Computed values

formula; case; method; remark; max. harmonic vib. freq. [cm^-1]
aqueous [TaF4(OH)(H2O)]; octahedral, singlet; B3LYP-D4/C-PCM with no outer waters; -; 3856
[Hg(NH3)2(H2O)3]²⁺ dissolved in water; trigonal-bipyramidal geometry, singlet state; B3LYP-D4/C-PCM with no outer waters; -; 3840
[AsO2(OH)]2− in water; trigonal-pyramidal geometry, singlet state; B3LYP-D4/C-PCM with no outer waters; -; 3769
Fe(C6H6O7)(H2O)4⁺ (aq); "octahedral, sextet, ligand bound by 1 alcohol O and 1 carboxyl O, protonated at carboxyl O ×2; ligand, in any protonation state: citrate"; B3LYP-D4/C-PCM with no outer waters; -; 3816
[RuF4(H2O)2]2− in water; singlet with an octahedral ligand arrangement; B3LYP-D4/C-PCM with no outer waters; -; 3780
Ir(H2O)6³⁺ (aq); singlet with an octahedral ligand arrangement; B3LYP-D4/C-PCM with no outer waters; -; 3751
ZnBr(H2O)5⁺ (aq); singlet with an octahedral ligand arrangement; B3LYP-D4/C-PCM with no outer waters; -; 3829
aqueous [Au(C2H3N3)(H2O)3]³⁺; "square planar, singlet, ligand bound by 1 ring N, protonated at ring N; ligand, in any protonation state: 1,2,4-triazole"; B3LYP-D4/C-PCM with no outer waters; -; 3693
aqueous C6H4O7⁴⁻; "singlet; ligand, in any protonation state: citrate"; B3LYP-D4/C-PCM with no outer waters; -; 3124
neutral complex [MoF4(H2O)2] in water; oct., spin mult. 3; B3LYP-D4/C-PCM with no outer waters; a structure keeps a stray imaginary mode; 3777
C9H6NO(1−) (solvent: water); "singlet; ligand, in any protonation state: 8-hydroxyquinolinate"; B3LYP-D4/C-PCM with no outer waters; -; 3201
neutral complex [MoO2(C6H5O)(OH)(H2O)2] in water; "distorted octahedral, singlet, ligand bound by 1 phenolic O; ligand, in any protonation state: phenolate"; B3LYP-D4/C-PCM with no outer waters; -; 3836